First-principles data

Compound & Symmetry & Case & Method & Remark & Result & observed \\
\hline
cubic CdTe & - & chlorine replacing tellurium, 1/16 substitution & PET-OMAD-S (machine-learned potential) & - & substitution energy E_sub -0.27 eV & - \\
MoSTe & R3m & free-standing 2D crystal, 2 layers thick & HSE06 & - & calculated direct band gap 0.692 eV & - \\
RuNiSi4 & P4/mmm & (101) surface, 6.3 Å film & PBEsol & - & work function φ 5.06 eV & - \\
wurtzite BP & - & - & PBE+D3(BJ) & - & calculated energy band gap 0.91 eV & BP (zinc blende, F-43m): band gap = 2.0 eV \\
zinc-blende CdSe & F-43m & - & rSCAN & - & calculated energy band gap 0.91 eV & band gap = 1.7 eV (zincblende, 300 K) \\
NiPSe2S & - & free-standing 2D crystal & HSE06 & not the ground state & net magnetic moment μ 0.40 μ_B/atom & - \\
LiOH & P4/nmm & - & PBE+D3(BJ) & - & formation energy per atom -1.60 eV/atom & formation enthalpy = -484.93 kJ/mol (298.15 K) \\
InGa2Al3Te6 & - & cadmium replacing gallium in a sheet, 1/6 substitution & r2SCAN & doubtful & ionization energy 5.10 eV & - \\
HfTaB2(110) slab & P4/mmm & 9.3 Å thick layer & r2SCAN & - & calculated energy band gap 0.00 eV & - \\
PtPd2NiGe4 & Pm & - & LAK & - & D(E) averaged from about 0.4 eV below to about 0.4 eV above E_F 0.266 states/eV per atom & - \\
Zn4CdSSe2Te2 & Cm & - & HSE06@PBE & - & calculated energy band gap 1.58 eV & - \\
V2S2SeTe & P3m1 & neutral S vacancy (site 3 of 4), 36-atom cell, from the pure elements & SevenNet-l3i5 (machine-learned potential) & doubtful: it includes the strain energy of another functional's geometry & formation energy E_f 0.93 eV & - \\
cubic SrF2(111) slab & - & 10.0 Å thick layer & PET-MAD-S 1.6 (machine-learned potential) & - & surface energy γ 0.45 J/m2 & surface energy = 0.43 J/m² (single crystal, (111) face, cleavage) \\
Cd2Mg3ZnO6 & P1 & - & r2SCAN & - & atomic volume 13.2 Å³/atom & - \\
Mo4S3Se3Te2 & P3m1 & Sb substituting for Mo (site 2 of 4), 8.33% Sb & r2SCAN+D3(BJ) & doubtful & total spin magnetic moment of the cell 0.096 Bohr magnetons; largest local spin magnetic moment μ_spin 0.040 Bohr magnetons & - \\
HfTiO4(001) slab & C2/m & 13.0 Å thick layer & PBE & - & conduction band minimum below the vacuum level 5.34 eV & - \\